crystal  theory  result
gas-phase reaction ReO3Me + H2O → ReO3(OH) + CH4  PBE0-D3(BJ)  absolute wavenumber of the transition state's imaginary normal mode 1337 cm⁻¹; interatomic distance between oxygen and hydrogen in the transition state, for the bond that breaks 1.186 Å; interatomic distance between rhenium and carbon in the transition state, for the bond that breaks 2.382 Å; transition-state C-H bond length (bond being formed) 1.401 Å; transition-state Re-O bond length (bond being formed) 2.076 Å
gas-phase reaction Ti(OEt)4 → TiH(OEt)3 + MeCHO  PBE0-D3(BJ)  absolute wavenumber of the transition state's imaginary normal mode 117 cm⁻¹; interatomic distance between carbon and hydrogen in the transition state, for the bond that breaks 2.121 Å; interatomic distance between titanium and oxygen in the transition state, for the bond that breaks 2.519 Å; transition-state Ti-H bond length (bond being formed) 1.743 Å